Computed values

compound	space group	case	functional	remark	result
orthorhombic FeIn12Os3	Amm2, No. 38	-	WC	doubtful: it includes the strain energy of another functional's geometry	enthalpy of mixing ΔH_mix from the P42/mnm end members OsIn3 and FeIn3 2.882 meV per atom
monoclinic C2O6Ti	P21/c, No. 14	zirconium atom occupying a titanium lattice site, 1 out of 4	DD-RSH-CAM	-	calculated width of the largest electronic gap close to EF 5.582 eV; calculated electronic gap between occupied and empty levels 5.582 eV
orthorhombic Co2Mo (001)	Cmcm, No. 63	film 8.2 angstroms in thickness	HSE06	doubtful	work function Φ 4.7 eV
Pd3Ni5Ge4	Pm	neutral Ni vacancy (next to 5 Ge, 4 Ni and 4 Pd), 24-atom cell, from the pure elements	MACE-MPA-0 (machine-learned potential)	-	formation energy E_f 0.7 eV
tetragonal Fe8Ga	I4/mmm, No. 139	neutral gallium-on-iron antisite defect (14-fold site), cell size N_atoms = 27	r2SCAN	-	max. displacement of host atoms 0.046 Å
Ca2CuPd2	-	slab cut parallel to the (100) plane, film thickness ~7 Å, plane indexed on the ordered lattice, Mg replacing the outermost Ca atoms	HSE06	-	calculated energy band gap 0.0 eV
rhombohedral Co2Ni2Pd (10-11)	R-3m, No. 166	film 6.6 angstroms in thickness	PBEsol	-	magnetic moment 1.0 μB/atom
monoclinic Cl6HgPt	C2/m, No. 12	two-dimensional structure, 1 layer thick	r2SCAN+D3(BJ)	-	EA 5.5 eV